Within r²SCAN, an O vacancy with added S near the interface of amorphous SiO2 on amorphous InGaZnO4 (0.8 Å into the amorphous InGaZnO4 from interface 1) (remark: one site in one model; a metastable level in HSE06; the glass itself may hold the carrier; includes a wider rearrangement of the stack; an unsure charge correction; the same calculation in HSE06 missed its lab check) is found to have a transition level above valence band of amorphous InGaZnO4 (+4/+3) of 0.87 eV. Within HISS, near-interface Fe_Ga in an a-Al2O3/a-InGaZnO4 stack (z = 2.3 Å into amorphous InGaZnO4, with z = 0 at interface 1) (remark: one site in one model; the same calculation in HSE06 missed its lab check) is found to have a transition level above valence band of amorphous InGaZnO4 (+1/0) of 1.36 eV.